Computed values

Calculations on interstitial hydrogen in amorphous indium zinc oxide (In:Zn = 5:1) (Fermi level at the conduction band minimum, against ½H2) with hybrid DFT (HSE06) (remark: a learned potential made the glass; not checked against measurements; some of its traps are shallow in r2SCAN, and may ionise in a larger cell) yield a standard deviation of the formation energy over sites, charge state -1 of 0.47 eV.

With HSE06 ΔSCF on r2SCAN+rVV10 geometries, we obtain for a Cl atom (in Cl3Hf; bonded to Hf; accepting an H bond from N; one of 2 alike) of the adsorbed product of the step N-H* + HfCl4 → N-HfCl3* + HCl on NH2- and NH-covered beta-phase Si3N4(0001) (6.0 and 6.0 per nm², respectively) (coverage 0.67 per nm²) (remark: its lab check passed, but had no case like this; the product may have lower forms) a Cl 2p3/2 binding energy (referenced to the vacuum level of the adsorbate-free surface, calibrated to one measured line) of 201.57 eV.

With CCSD(T) with measured sublimation enthalpies, we obtain for the reaction Ru(C2H5)Cp(CO)2(g) + 8 O2(g) → Ru(s) + 9 CO2(g) + 5 H2(g) a 298 K reaction enthalpy of -34.50 eV.

With a collision-limit estimate on ωB97M-V//PBE0-D3(BJ), we obtain for the gas-phase reaction AsMe2Ph → AsMe2 + Ph (remark: not checked against measurements) a log10(k∞,max/s⁻¹) at 200 °C of -15.3, a log10(k∞,max/s⁻¹) at 300 °C of -9.3 and a log10(k∞,max/s⁻¹) at 400 °C of -5.0.

Calculations on YCl2(CO)⁺ formation from gas-phase YCl3(CO) (e⁻ + YCl3(CO) → YCl2(CO)⁺ + Cl + 2e⁻) with ωB97M-V//ωB97X-D3(BJ) (remark: not checked against measurements) yield a thermodynamic energy threshold E_thr at 0 K of 11.62 eV.

Calculations on iodine adatom on a free-standing trigonal-prismatic (2H) WS2 monolayer with hybrid DFT (HSE06) (remark: not checked against measurements) yield a formation energy in the neutral charge state (μ_I from bulk I) of 0.90 eV.

Calculations on an O atom (neighbours Ga at 1.85 Å (which has 4 O), Ga at 1.94 Å (4 O), Ga at 1.99 Å (5 O)) in amorphous-phase Ga2O3 (defect-free, quenched sample 3, 1 eV broadening, energy scale calibrated to ZnO's measured peak) with r2SCAN with a full core hole (remark: not checked against measurements; a learned potential made the glass) yield an O K-edge XANES peak height (absolute cross section, peak 1 of 2) of 1.44 Mb and a X-ray absorption cross-section σ at the 2nd of 2 O K-edge peaks of 0.87 Mb.

Calculations on O vacancy with added H near the amorphous SiO2/amorphous InGaZnO4 interface (model 2) (0.5 Å into the amorphous InGaZnO4 from interface 1) with HISS (remark: one site in one model; the passivant doesn't stay bonded at the defect; includes a wider rearrangement of the stack; the same calculation in HSE06 missed its lab check) yield an ε(+3/+1) − E_VBM, a-InGaZnO4 of 3.03 eV.

With HSE06 on r2SCAN geometries, we obtain for an In atom (with a share of the trapped electrons; neighbours O at 2.05, 2.19 and 2.21 Å; nearest metal Zn at 2.64 Å; 4.04 Å from the defect) at interstitial H (charge -1; as a hydroxyl; nearest metals Zn at 2.4 Å, Zn at 2.6 Å, Zn at 2.7 Å, Zn at 2.7 Å and Zn at 2.9 Å) in amorphous indium zinc oxide with an atomic In:Zn ratio of 1:1 (remark: such values missed their lab check, which had only other elements; a learned potential made the glass; it may ionize in a larger cell; metals trap two of the electrons, and in HSE06 such forms are almost never as stable as charge +1; includes a lasting rearrangement of the glass) a ¹¹⁵In quadrupole coupling C_Q (eQV_zz/h) of -457 MHz and a ηQ of 0.48.

Calculations on an adlayer of atomic O on Al-terminated γ-TiAl(110) (1.37 nm² cell) with rev-vdW-DF2 (remark: lies above a mixture of thinner and denser layers in rev-vdW-DF2) yield a WF at 2.2 per nm² of 4.17 eV, an average Bader charge per adsorbate at a coverage of 2.2 nm⁻² of -1.62 e, a WF at 4.4 per nm² of 4.11 eV and an average Bader charge per adsorbate at a coverage of 4.4 nm⁻² of -1.63 e.

Calculations on the elementary step CH3CH(CH3)NH2* → CH3CH(CH3)NH* + H* at the Al/Ni-terminated (110) surface of NiAl with optB88-vdW//rev-vdW-DF2 (remark: the same calculation in rev-vdW-DF2 missed its lab check) yield an energy barrier for the surface reaction from the adsorbed initial state of 1.07 eV and an apparent activation energy relative to the gas-phase reactant of -0.13 eV.

With transition-state theory on optB88-vdW//r2SCAN+rVV10, we obtain for SiH2I2 adsorbed on amorphous SiO2 with 4.1×10¹⁴ OH/cm² (1.45 nm² cell, gas at 10 Pa) (remark: not checked against measurements; one patch of a glass that a learned potential made; the slab has a lower form) a base-10 logarithm of the equilibrium fractional coverage of the intact adsorbate at 250 °C, without reactions of -5.0.

With DFT (r2SCAN), we obtain for interstitial hydrogen in amorphous gallium zinc oxide (Ga:Zn = 2:1) (168-atom sample no. 5) (remark: a learned potential made the glass; not checked against measurements; the RPA puts such levels lower in energy) a (+1/-1) CTL below the CBM (minimum-energy site for each charge, hydridic H only at -1) of 0.04 eV and an EC − ε(+1/-1) with each charge state at its lowest-energy site of 0.04 eV.

With B2GP-PLYP-D3(BJ)//ωB97X-D3(BJ), we obtain for the gas-phase dissociation InHEt2 → InHEt + C2H5 (remark: not checked against measurements) a dissociation energy at 0 K of 2.41 eV.

With hybrid DFT (HSE06), we obtain for La on Si's site in 3C-SiC (F-43m) (charge -1) (remark: from a small supercell, whose images affect the defect strongly) an onsite force constant Φii of the lanthanum atom along any direction of 20.4 eV/Å².

Calculations on the gas-phase dissociation AlCl2(PH3)⁺ → AlCl2 + PH3⁺ with ωB97M-V//ωB97X-D3(BJ) (remark: not checked against measurements) yield a reaction energy for dissociation at 0 K of 4.12 eV.

Calculations on zb-Al0.75Sc0.25N:Y with Y on 12.5% of cation sites (stress-free, one quasi-random Al30Sc12Y6N48 cell) with r2SCAN+rVV10 (remark: not checked against measurements) yield an energy relative to the wurtzite phase of 123.2 meV per formula unit.

With dielectric-dependent range-separated hybrid r2SCAN, we obtain for free-standing monolayer GaTe (remark: such values missed their lab check) an absolute valence band edge energy on the vacuum scale of -6.09 eV.

Calculations on the surface reaction TiF4(ads) + AlH3(ads) → AlH3F(ads) + TiF3(ads) on Al-terminated Al3Ti(110) with harmonic transition-state theory on RPBE//rev-vdW-DF2 yield a log10 of the forward rate constant in s⁻¹ at 200 °C, per site at unit coverages of 2.5, a log10 of the forward rate constant in s⁻¹ at 300 °C, per site at unit coverages of 4.3, a log10 of the forward rate constant in s⁻¹ at 400 °C, per site at unit coverages of 5.6 and a log10 of the backward rate constant in site⁻¹ s⁻¹ at 300 °C and unit coverages of 9.0.

With DLPNO-CCSD(T)/CBS//B3LYP-D4 plus ωB97M-V/SMD solvation, we obtain for hydrolytic Si–Cl scission in SiCl3-Cl by H3O⁺ under acidic aqueous conditions (3 further explicit waters, etchant at 1 mol/L, associative path) (remark: this method missed its lab check; the change with temperature is unreliable; probably too high, as the hydronium must stay beside the bond) a log10 of the Eyring rate constant per bond (s⁻¹) at 80 °C and 1 M etchant of -2.2 and a log10 of the Eyring rate constant per bond (s⁻¹) at 160 °C and 1 M etchant of -1.3.

Calculations on the reaction CCCC* → 2 C2* on Si-terminated tetragonal MoSi2(112) with rev-vdW-DF2 (remark: not checked against measurements) yield a reaction energy at infinite separation of the adsorbed species of 1.04 eV.

Calculations on gaseous CF3CH=CF2⁻ (doublet, anion of: 1,1,3,3,3-pentafluoropropene) with ωB97X-D3(BJ) yield a shortest carbon–fluorine bond length of 1.373 Å, a length of the longest C–F bond of 1.406 Å, a smallest carbon-carbon bond distance of 1.425 Å, a longest C–C bond of 1.448 Å and a bond distance d(C–H) of 1.084 Å.

With ωB97M(2)//PBE0-D3(BJ), we obtain for the gas-phase reaction AlHMe2 + NH3 → AlHMe(NH2) + CH4 (remark: not checked against measurements; the barrier from the reactants' complex may be much higher) an enthalpy of activation at 298 K (one step, relative to separated reactants) of 21.0 kJ/mol.

Calculations on Sr on Ga's site in ZnInGaO4 (R3m) (with the pure elements as reservoirs) with hybrid DFT (HSE06) (remark: not checked against measurements) yield a formation energy with the Fermi level at midgap of 1.41 eV, a most stable charge state with the Fermi level at midgap of -1 e, a formation energy E_f of the defect with charge 0 for a Fermi level at the top of the valence band of 2.19 eV and a formation energy E_f of the defect with charge -1 for a Fermi level at the top of the valence band of 2.93 eV.